Simulation summary

Na2Rh (Fm-3m)
functional: optPBE-vdW
frequency of the lowest Γ-point optical mode (negative values denote imaginary frequencies): 146.6 cm-1